Crystal, Symmetry, Case, Theory, Remark, Result
diffusion of the interstitial N along the Σ5 (310)[001] symmetric tilt grain boundary in fluorite NiSi2, -, -, DFT-PBEsol, not checked against measurements, "[001] migration barrier 1.40 eV; [1-30] migration barrier 1.68 eV; lowest activation energy for migration along the boundary minus that in the bulk 1.05 eV; migration barrier in the easiest direction minus the bulk's, plus the segregation energy -0.72 eV"
reaction HfCpCl* → HfCl* + (Cp)* on Hf/N-terminated HfN(100), -, -, rev-vdW-DF2, "this method missed its lab check; only an estimate, as no saddle converged", E_a from the adsorbed reactant 2.00 eV
SiO2 on pseudomorphic Si0.5Ge0.5(001) with the in-plane lattice constant of Si, -, "Si dangling bond (backed by two Si and one Ge, a centre of the Pb family) near the interface, 0.9 Å into the Si0.5Ge0.5 from interface 1, total charge 0, reaction: Si• + HF → Si-F + H", HISS, one path at one site in one model; an end point may not be fully relaxed; not checked against measurements, reaction energy at infinite separation of reactants and products 0.22 eV
"indium gallium oxide (amorphous, 1 In per 2 Ga)", -, "In atom (bonded to 6 O at 2.11 to 2.41 Å), defect-free, melt-quenched sample 7", DFT (r2SCAN), "such values missed their lab check, which had only other elements; a learned potential made the glass; the sign means little, as η is near 1", ¹¹⁵In NQCC (C_Q) -139 MHz; electric-field-gradient (EFG) asymmetry η 0.97
2H-MoS2, -, "vacancy–carbon complex (V_S–C_S), 2H polytype, at the measured lattice, charge -1, Cs but nearly C3v symmetry, local vibrational mode: the highest of 3", DFT (r2SCAN), -, mode frequency (harmonic) 732 cm-1; ω_harm (¹²C → ¹³C at the defect's C) 705 cm-1
Al, Fm-3m, La on Al's site, RPBE on r2SCAN geometries, not checked against measurements, heat of solution of La from bulk lanthanum 0.68 eV
low-cristobalite SiO2(101) with 4.9 single silanol groups per square nanometre, -, "reaction O-Co(iPr-amd)* + H2 → O-CoH* + HiPr-amd (co-reactant's ligand exchange; following O-H* + Co(iPr-amd)2 → O-Co(iPr-amd)* + HiPr-amd; the grafted Co is bonded to one O and one OH of the surface; iPr-amd = N,N'-diisopropylacetamidinato), A = 1.63 nm² per surface cell", r2SCAN+rVV10, the reference surface isn't in its lowest form; the reference surface relaxed to a lower form, "ZPE contribution to the surface reaction barrier E_a, referenced to the adsorbed reactant 0.04 eV; ZPE contribution to the saddle-point energy relative to the separated reactants 0.10 eV; zero-point energy correction to the adsorption energy before reaction 0.06 eV; zero-point vibrational contribution to the energy of reaction, from isolated reactants to isolated products 0.20 eV"
carbon dangling bond back-bonded to three silicon atoms near the interface of SiO2 on the polar basal faces of 4H-SiC (model #3), -, "in the 4H-SiC, 0.9 Å away from interface 2 with SiO2, C face (000-1)", TASK, one site in one model; the same calculation in HSE06 failed its lab check, position of the 0/-1 charge transition level relative to the valence-band maximum of 4H-SiC 1.36 eV
uncovered (111) face of In2O3 in its bixbyite form, -, "surface O atom (bonded to 3 In, and to Hf of the adsorbate; 0.4 Å below the adsorbate-free surface's top heavy atom) beside intact adsorbed Hf(NMe2)4, surface coverage 0.56 nm⁻²", r2SCAN+rVV10, -, min. O-In bond distance 2.17 Å; maximum bond distance r_max(O–In) 2.24 Å; substrate–adsorbate bond distance d(O–Hf) 2.19 Å
one nitrogen atom introduced into the amorphous Ta4N structure, -, "one cell, lowest-energy site, Ta neighbor distances 2.08, 2.10, 2.22, 2.31, 2.39, 2.39 Å, no zero-point correction", RPBE on rescaled r2SCAN geometries, not checked against measurements; a learned potential made the glass, "solution energy E_s per dissolved atom at the energetically preferred site, from N2 gas -2.10 eV"
adsorbate-free Ru(0001), -, "N atom (bonded to 2 C and Si; one of 2 alike) of intact adsorbed SiH2(NEt2)2, surface coverage 0.63 nm⁻²", r2SCAN ΔSCF on r2SCAN+rVV10 geometries, "not checked against measurements; at best metastable, as a reacted form is lower", "core-level N 1s binding-energy shift (relative to N bonded to 2 C and Si in gaseous SiH2(NEt2)2, after adding the adsorbate-free surface's work function) -0.15 eV; initial-state part of the N 1s shift (relative to N bonded to 2 C and Si in gaseous SiH2(NEt2)2, after adding the adsorbate-free surface's work function) 1.68 eV; final-state (screening) part of the N 1s shift (relative to N bonded to 2 C and Si in gaseous SiH2(NEt2)2, after adding the adsorbate-free surface's work function) -1.83 eV"
decomposition of adsorbed SiH2I2 to adsorbed SiH2I and adsorbed I on silicon-terminated tetragonal WSi2(112) with 5.6 preadsorbed iodine atoms per square nanometer, -, in-plane cell area 1.24 nm², harmonic transition-state theory on RPBE//rev-vdW-DF2, "the layer has a lower arrangement that the search missed; the surface itself rearranges; the layer rearranges into a higher form than its reference, and a lower one may exist; may include a further rebuilding of the surface", "common logarithm of the reaction probability per surface collision from the gas phase at 300 °C, layer blocking not included -33.6"
the reaction Zr(C2H5)CpCl2* + H* → ZrCpCl2* + C2H6* on Al-terminated D023-ZrAl3(110), -, -, optB88-vdW//rev-vdW-DF2, this method puts whole depositions too far uphill; a bond is so stretched that an adsorbate may be little more than its pieces, reaction energy at infinite separation of the adsorbed species -0.68 eV
excess Ni atom in non-crystalline Al2SiO5, -, "q = +2, E_F = E_g/2 above the VBM, average of the lowest-energy sites of all cells", DFT (r2SCAN), not checked against measurements; a learned potential made the glass, incorporation energy with respect to bulk Ni 1.86 eV; insertion energy relative to an isolated Ni atom -2.73 eV
acetic acid-assisted hydrolysis of the Si-N bond of Si(NHSiH3)2F-NHSiH3 (a cluster model of silicon nitride) in aqueous solution, -, "with 3 extra explicit water molecules and 1 M etchant, via an associative route", LC-ωPBE-D3(BJ)/SMD//B3LYP-D4, this method missed its lab check, "fourth transition-state free energy with respect to infinitely separated reactants (silicon–nitrogen bond cleavage, 25 °C) 19.8 kJ/mol; relative free energy of the product complex (PC) at 25 °C, with the sum of the isolated reactants set to zero -7.9 kJ/mol"
reaction Si2H6* + Cl* → SiH3SiH2* + HCl* on Si-terminated CoSi2(111) precovered with 9.0 Cl per nm², -, in-plane cell area 1.12 nm², harmonic transition-state theory on r2SCAN+rVV10//rev-vdW-DF2, "the same calculation in rev-vdW-DF2 missed its lab check on clean surfaces' barriers; the surface itself rearranges; the layer rearranges into a higher form than its reference, and a lower one may exist; an adsorbed state may be short-lived; the barrier may be too high, as the path starts above the reactants' lowest state; may include a further rebuilding of the surface", "log10 of the reverse rate constant in s⁻¹ at 300 °C, per site at unit coverages -6.3"
Ir(CH2CHCH2)3(a) → Ir(CH2CHCH2)2(a) + CH2CHCH2(a) on Ir(111) precovered with 3.7 × 10¹⁴ NH/cm², -, in-plane cell area 1.61 nm², rev-vdW-DF2, "this method missed its lab check on clean surfaces' barriers; counts from the reactant's rearranged layer; the top may be too high, as its layer is in a higher form than the reactant's; the search may have missed a lower arrangement of the layer; any barrier to entering the layer is left out; DFT didn't follow the whole path; the saddle is mainly another motion than the bond's breaking", apparent activation energy relative to the gas-phase reactant 0.10 eV
wurtzite AlN, -, "vacancy–gallium complex (V_Al–Ga_Al), charge -2, spin 1/2, about Cs symmetry, nucleus: Al with 4 N at 1.88 to 1.90 Å, 4.6 Å from the atom with the most spin, mean of 2 alike", DD-PBE0 on HSE06 geometries, the isotropic part lacks core polarization, isotropic ²⁷Al HFCC 1.19 MHz; axial part b of the aluminum-27 hyperfine interaction (A∥ = A_iso + 2b) 1.07 MHz
polar orthorhombic (Pca21) HfO2 with Sc on 9.38% of the cation sites and V on 9.38% of the cation sites, -, "stress-free, one quasi-random Hf26Sc3V3O64 cell, uniform polarization reversal with oxygen crossing the cation planes, through Pbcm", DFT (r2SCAN), the same calculation in r2SCAN+rVV10 missed its lab check; real films switch at far lower fields, "E_c (intrinsic, max. path slope, forward) 16.1 MV/cm; backward intrinsic coercive field (maximum-slope estimate from the switching path) 15.0 MV/cm"
H at an interstitial site in amorphous In-Nb oxide (In:Nb = 5:1 at. ratio), -, -, HISS, "a learned potential made the glass; not checked against measurements; single trapped electrons weren't searched, and may be lower in hybrids; some of its traps are shallow in r2SCAN, and may ionise in a larger cell", "standard deviation among sites of the thermodynamic charge transition level (+1/-1) 0.27 eV; site-to-site standard deviation of the +1/-1 thermodynamic transition level, allowing any energy-lowering hop in each charge state 0.25 eV"
amorphous InGaZn4O7 capped with amorphous Al2O3, -, "interstitial O (charge -2; 0.3 Å into the amorphous Al2O3 from the interface; nearest its centre are O at 0.0 Å, Al at 1.8 Å and Al at 1.8 Å) in a stack", PBEsol on HSE06 geometries, atoms' shifts narrowly missed their lab check; one small model of the interface; includes a wider rearrangement of the stack; atoms move off their sites, "defect-induced O 1s core-level binding energy shift (initial-state approximation, single atom at 2.9 Å from the defect centre, lower-valued of 2 groups there) -1.52 eV; initial-state O 1s core-electron binding energy shift (ΔCEBE) induced by the defect on one atom lying 2.9 Å from its centre, the higher in value of 2 classes at that radius -0.98 eV; defect-induced O 1s core-level binding energy shift (initial-state approximation, single atom at 3.0 Å from the defect centre, lower-valued of 2 groups there) -0.62 eV; initial-state O 1s core-electron binding energy shift (ΔCEBE) induced by the defect on one atom lying 3.0 Å from its centre, the higher in value of 2 classes at that radius -0.09 eV; Zn 2p ΔBE due to the defect (initial state, single atom, r = 3.0 Å from the defect centre) -0.33 eV; defect-induced O 1s core-level binding energy shift (initial-state approximation, single atom at 3.1 Å from the defect centre, lower-valued of 2 groups there) -0.52 eV"
"indium zinc oxide (amorphous, 2 In per 1 Zn)", -, "O atom (neighbours In at 2.08 Å (which has 4 O), In at 2.22 Å (6 O), In at 2.25 Å (6 O), In at 2.31 Å (5 O)), defect-free, melt-quenched sample 8", HSE06 ΔSCF on r2SCAN geometries, not checked against measurements; a learned potential made the glass, oxygen 1s core-level binding energy minus its mean value in the film without defects 0.19 eV
beta-Ga2O3, No. 12, "lithium–calcium complex (Li_Ga–Ca_Ga), charge -1, on the Ga site with 4 O at 1.84 to 1.87 Å and the Ga site with 6 O at 1.94 to 2.07 Å, atom: Li with 4 O at 1.79 to 1.92 Å, part of the defect", PBEsol ΔSCF on r2SCAN geometries, "such values missed their lab check, which had only other elements", ΔE_B(Li 1s) relative to Li_Ga (q = -2) 0.42 eV
bare Ni(111) substrate, -, "ordered monolayer of the carboxylic acid C13H10O2 (R-COOH → RCOO* + ½ H2, R = biphenyl-4-yl), 4.81 molecules per square nanometre, with 2 in the computational cell", rev-vdW-DF2, not checked against measurements, grafting energy per molecule from the vapour onto the ungrafted surface (favourable when negative) -1.52 eV; SAM formation energy per area vs the unfunctionalized surface and gas-phase precursor (favorable when negative) -7.3 eV/nm²; surface work function prior to functionalisation 5.36 eV
Rh, No. 225, "(111) cleavage with Os replacing Rh atoms at the fracture plane, Os coverage 4.0 atoms nm⁻² or 1 per 4 primitive 1×1 cells of the plane, no net cell charge, cut through a 2.19 Å interlayer gap, Os embedded in the bulk before separation", DFT (r2SCAN), r2SCAN probably overstates the clean faces' magnetism, QTAIM atomic charge q(Os) 0.16 e; shortest osmium-rhodium distance 2.671 Å; out-of-plane expansion at the sheet 0.04 Å
4H-SiC, -, "defect pair of vanadium substituting for silicon and chlorine substituting for carbon, 4H polytype, charge -1, spin 3/2, on the hexagonal site of C and the hexagonal site of Si, about Cs symmetry, nucleus: C with 3 Si at 1.83 to 1.84 Å and 1 V at 1.99 Å, 1.99 Å from the atom with the most spin, mean of 3 alike", r2SCAN on HSE06 geometries, -, spin-up minus spin-down electron count in the atom's Voronoi cell -0.005 electrons
"hydrogenated amorphous silicon carbonitride (a-SiCN:H, 21 at.% H, Si46N32C26H28 cell)", -, "reaction Si-C + H2 → Si-H + H-C of one molecule with one Si-C bond, one bond chosen as representative, 1.9 Å long, coordination 3 N + 1 C at the attacked Si and 1 H + 3 Si at the leaving C, angles to the bond at that C 87°, 123°, 136°", r2SCAN on r2SCAN+rVV10 geometries, not checked against measurements; the glass is a bond-switching model; this glass's gap and easiest reactions may be those of defects, energy of the pre-reaction complex relative to the gas-phase molecule and the bare glass 0.24 eV
sphalerite ZnSe, -, "vacancy–nitrogen complex (V_Zn–N_Se), charge -2, C3v symmetry, local vibrational mode: the 2nd highest of 2", RPBE at r2SCAN's lattice, -, harmonic frequency calculated in the 64-atom host supercell with one k-point 299 cm-1
hexagonal GeO2, -, "yttrium–yttrium complex (Y_Ge–Y_Ge), charge -1, spin 1/2, about C1 symmetry, nucleus: O with 2 Ge at 1.77 to 1.93 Å and 1 Y at 2.37 Å, part of the defect, 2.42 Å from the atom with the most spin", DD-PBE0 on HSE06 geometries, "this charge is never the stable one; the sign means little, as η is near 1", ¹⁷O quadrupolar coupling constant C_Q -5.90 MHz
trigonal LiNbO3, -, "rhenium substituting for niobium (Re_Nb), dopant-favourable growth limit, (Δμ_Re, Δμ_Nb) = (-0.34, -4.68) eV with respect to the elements", r2SCAN with HSE06 band edges, not checked against measurements, E_form at the VBM (q = +2) -5.78 eV; E_form at the VBM (q = +1) -2.75 eV; E_form at the VBM (q = 0) 0.52 eV; E_form at the VBM (q = -1) 3.98 eV; defect formation energy with E_F halfway between the VBM and CBM -0.75 eV
"interfacial N dangling bond backed by three Ga, with F added, in Si3N4 on the polar faces of GaN", -, "1.1 Å inside GaN from interface 2, Si3N4/GaN on the (000-1) N face", hybrid DFT (HSE06), one site in one model, "net magnetic moment (spin only) in charge state 0 0.00 μB; closest-neighbor bond length of the F atom, to N, charge state 0 1.429 Å; atomic charge of F in the intrinsic atomic orbital basis, charge state 0 -0.21 e"
"HfO2:Sc (Pca2₁, 12.5% cation-site substitution, 3.12% of O sites vacant for charge balance)", -, "in-plane lattice fixed to the polar phase's (001) plane at -2% biaxial strain, most stable orientation of this phase, one Hf28Sc4O62 special quasirandom structure", DFT (r2SCAN), not checked against measurements, energy relative to the polar orthorhombic Pca2_1 film -24.2 meV per formula unit